At the r2SCAN meta-GGA level, NaRhGeO4 (space group Imma) shows a mass density of 5.53 g/cm3, an E_compound − E_competing phases of -3 meV/atom and an atomisation energy per atom of 4.69 eV atom⁻¹.

At the r2SCAN+rVV10 level, CsNbCl3 (space group P-6m2) shows a mass density of 4.05 g/cm3, an E_compound − E_competing phases of 74 meV/atom and an atomisation energy per atom of 4.11 eV atom⁻¹.

According to r2SCAN meta-GGA, orthorhombic CsFe(OH)F₃ (space group Pnma, orthorhombic) has a mass density of 4.38 g/cm3, an E_compound − E_competing phases of 7 meV/atom and an atomisation energy per atom of 4.22 eV atom⁻¹.

According to r2SCAN+rVV10, hexagonal LiAuCl₂ (space group P6₃/mmc, hexagonal) has a mass density of 5.54 g/cm3, an E_compound − E_competing phases of 39 meV/atom and an atomisation energy per atom of 3.21 eV atom⁻¹.

According to r2SCAN meta-GGA, cubic rubidium auride (space group Fm3̄m, cubic) has a mass density of 5.57 g/cm3 and an atomisation energy per atom of 2.33 eV atom⁻¹. Experiment gives RbAu (CsCl type, Pm-3m) a density of 6.78 g/cm³.

At the r2SCAN+U level, RbCuFeF7 (space group P21) shows a mass density of 4.04 g/cm3 and an E_compound − E_competing phases of -11 meV/atom.

At the r2SCAN+U level, orthorhombic bismuth ferrite (space group Ima2, orthorhombic) shows a mass density of 8.24 g/cm3 and an E_compound − E_competing phases of 11 meV/atom. Measurements on BiFeO3 (rhombohedral R3c) find a density of 8.33 g/cm³ (powder, X-ray density, XRD Rietveld).

According to r2SCAN+U, monoclinic Li₂GaCrO₄ (space group P2/c, monoclinic) has a mass density of 4.72 g/cm3 and an E_compound − E_competing phases of 22 meV/atom.

According to r2SCAN meta-GGA, orthorhombic Na₅Mn₅P₄N (space group Pmmn, orthorhombic) has a mass density of 3.27 g/cm3, an E_compound − E_competing phases of 49 meV/atom and an atomisation energy per atom of 3.27 eV atom⁻¹.

According to GGA-PBE, Ta2Ni2Os (space group I4/mmm) has a mass density of 15.45 g/cm3, an atomisation energy per atom of 7.17 eV atom⁻¹ and a total DOS at the Fermi energy of 0.60 per eV per atom.

At the r2SCAN meta-GGA level, tetragonal TlYb₂F₆ (space group I4̄2m, tetragonal) shows a mass density of 6.45 g/cm3, an E_compound − E_competing phases of 6 meV/atom, an atomisation energy per atom of 4.93 eV atom⁻¹ and a total DOS at the Fermi energy of 1.05 per eV per atom.

According to GGA-PBE, orthorhombic Cs₂Au₂Hg (space group Ibam, orthorhombic) has a mass density of 6.45 g/cm3 and an atomisation energy per atom of 1.82 eV atom⁻¹.

According to r2SCAN meta-GGA, orthorhombic La₂MnFe₃Si₄ (space group C222, orthorhombic) has a mass density of 5.83 g/cm3, an E_compound − E_competing phases of 32 meV/atom, an atomisation energy per atom of 4.88 eV atom⁻¹ and a total DOS at the Fermi energy of 0.49 per eV per atom.

According to r2SCAN+U+rVV10, Mn4NCl5 (space group C2/m) has a mass density of 3.53 g/cm3.

At the optB86b-vdW level, CuSnF8 (space group Cmmm) shows a mass density of 3.83 g/cm3 and a total DOS at the Fermi energy of 0.821 per eV per atom.

According to r2SCAN meta-GGA, orthorhombic LiInHfO₄ (space group Imma, orthorhombic) has a mass density of 6.68 g/cm3, an E_compound − E_competing phases of 108 meV/atom and an atomisation energy per atom of 5.76 eV atom⁻¹.